DFT results

| formula | symmetry | system | method | remark | result | expt. |
|---|---|---|---|---|---|---|
| sodium telluride (Na<sub>2</sub>Te) | No. 62 | (010) surface plane, 9.6 Å film | DFT (r2SCAN) | - | ionization energy 4.40 eV | - |
| rock-salt magnesium sulfide(001) surface | No. 225 | 15.5 Å film | DFT-PBE | - | ionization energy 5.47 eV | - |
| WNbTaS<sub>6</sub> | No. 8 | - | SevenNet-l3i5 (machine-learned potential) | doubtful: it includes the strain energy of another functional's geometry | energy of formation -0.94 eV/atom | - |
| SnSi<sub>3</sub>(11-20) surface | No. 160 | 12.2 Å film, hydrogen-capped | hybrid DFT (HSE06) | - | electron affinity 3.40 eV | - |
| 2H-tin disulfide | No. 164 | ultrathin sheet, 1 layer | HSEsol | - | ionization energy 7.39 eV | SnS2 (P-3m1): ionisation energy = 6.44 eV (single crystal, 300 K, slight surface contamination, possible band bending, XPS) |
| cubic gallium phosphide | - | Te<sub>P</sub> center, 1 in 27 | DFT (r2SCAN) | - | substitution energy 1.83 eV | - |
| AlIn<sub>4</sub>P<sub>4</sub>Sb(100) surface | No. 82 | 14.0 Å film | MACE-MPA-0 (machine-learned potential) | - | surface energy 0.72 J/m2 | - |
| AlGaP<sub>2</sub>(11-20) surface | No. 156 | 5.8 Å film | HSE06@PBE | - | ionization energy 6.18 eV | - |
| graphite (carbon) | No. 194 | - | B3LYP | - | computed gap between filled and empty levels 0.000 eV | - |
| ZrHf<sub>4</sub>Se<sub>10</sub> | No. 12 | ultrathin sheet, 2 layers | r2SCAN+D3(BJ) | - | ionization energy 5.89 eV | - |
| Sn<sub>2</sub>GeSi<sub>3</sub>N<sub>8</sub> | No. 6 | - | r2SCAN+rVV10 | - | volume 12.3 Å³/atom | - |
| rhombohedral GeSe | R3m | neutral Se-on-Ge antisite, 32-atom cell | DFT (LDA) | - | computed gap between filled and empty levels 0.000 eV | - |
| SiGe<sub>2</sub>N<sub>4</sub> | No. 122 | N<sub>i</sub> (q = 0) center, 28-atom cell | DFT (LDA) | doubtful | computed widest gap near the Fermi level 1.024 eV | - |
| NiPdSi<sub>2</sub> | No. 4 | - | MACE-MPA-0 (machine-learned potential) | - | volume 12.7 Å³/atom | - |
| Ta3MoO6 | R3 | - | vdW-DF | - | density of states within about 0.4 eV of the Fermi level 0.543 states/eV per atom | - |
| ZrTa | Cmmm | - | r2SCAN+D3(BJ)-ATM+SOC | - | volume 19.9 Å³/atom | - |
| Ba3ZrSn2O9 | P4/mmm | K substituting for Ba (site 1 of 2), 1 in 6 | DFT-PBE | doubtful | net spin moment of the cell 0.408 μB; largest spin moment on one atom 0.029 μB | - |
| Na6Cl5Br | P2/m | Pb substituting for Na (site 1 of 4), 1 in 12 | DFT (r2SCAN) | - | computed widest gap near the Fermi level 3.610 eV; computed gap between filled and empty levels 1.120 eV | - |
| ReMo<sub>3</sub>S<sub>8</sub> | No. 25 | - | PBE+D3(BJ) | - | density of states within about 0.4 eV of the Fermi level 0.241 states/eV per atom | - |
| zinc-blende aluminum phosphide(110) surface | - | 13.6 Å film | HSE06@PBE | - | computed band gap 1.80 eV | bulk AlP (zincblende, F-43m): band gap = 2.42 eV (300 K, indirect) |
| Al<sub>2</sub>W<sub>3</sub>Ti<sub>3</sub>C<sub>4</sub> | No. 164 | Fe<sub>Al</sub> center, 25% Fe | DFT-PBE | - | density of states within about 0.4 eV of the Fermi level 0.414 states/eV per atom; spin polarisation near the Fermi level -2.71 %; net spin moment of the cell 1.552 μB; largest spin moment on one atom 1.864 μB | - |
| Ta2O5 | Pmmn | (010) surface, 13.0 Å film | DFT-PBEsol | - | electron affinity 4.78 eV | Ta2O5 (phase not stated): electron affinity = 3.3 eV |
| Al<sub>2</sub>Ti(010) surface | No. 65 | 18.2 Å film | DFT (r2SCAN) | - | work function 4.34 eV | - |
| GaIn<sub>4</sub>As<sub>5</sub> | No. 44 | - | DFT-PBE | - | lowest optical phonon at the zone centre (negative if imaginary) 44.58 cm⁻¹ | - |